First-principles data

YCuP2 (I-4m2) by DFT-PBEsol => energy of formation -0.87 eV/atom
Li2Be2PAs (P4mm) by DFT-PBEsol => hole mass (harmonic mean over directions) 0.315 m_e, shear modulus (Hill average) 40.72 GPa, Young's modulus (Hill average) 99.76 GPa, elastic constant C11 169.2 GPa, elastic constant C12 6.41 GPa
ordered InAs0.6Sb0.4 (R3m) by DFT-PBEsol => lowest optical phonon at the zone centre (negative if imaginary) 25.42 cm⁻¹, mean lattice thermal conductivity at 300 K 8.976 W/(m K), lattice thermal conductivity across the c axis at 300 K 9.330 W/(m K), mean lattice thermal conductivity at 300 K with a single isotope of each element 9.003 W/(m K)
hexagonal close-packed Mn by DFT-r2SCAN (remark: without LO-TO splitting) => top optical phonon 128 cm-1
Ba2Ag5YSe5S (Cm) by r2SCAN+rVV10 => volume 24.9 Å³/atom
PtB (Cmcm), on the lattice of NiB by DFT-PBEsol (remark: without LO-TO splitting) => top optical phonon 921 cm-1
Ac2O3 (P-3m1), at 12 GPa by DFT-HSE06 (remark: without LO-TO splitting) => top optical phonon 455 cm-1
W3Ta (R-3m), on the lattice of W3Fe by DFT-PBEsol => density of states within about 0.4 eV of the Fermi level 0.362 states/eV per atom, highest zone-centre vibration of the computed cell 240.7 cm⁻¹
SrPbP (P4/nmm) by DFT-HSE06 => energy of formation -0.74 eV/atom
HfZr3SSe7 (P3m1) by evGW0@r2SCAN => theoretical band gap 1.16 eV
Nb2TaC3 (Immm) by DFT (LDA) (remark: doubtful: it includes the strain energy of another functional's geometry) => energy of formation -0.65 eV/atom
In3BP3Sb (Amm2) by DFT-HSE06 => theoretical band gap 0.97 eV
Sr2HfO4 (Pbam) by GW (G0W0 from PBEsol) => theoretical smallest direct gap 4.977 eV
RbPI6 (C2/m) by HSE12 => density of states within about 0.2 eV of the Fermi level 0.189 states/eV per atom
anti-Ruddlesden-Popper Ca4Sb2O (I4/mmm) by DFT-HSE06 => theoretical band gap 1.57 eV
MgLaAgSi2 (I-4m2) by DFT-PBEsol => phonon-limited resistivity at 300 K 36.8 μΩ cm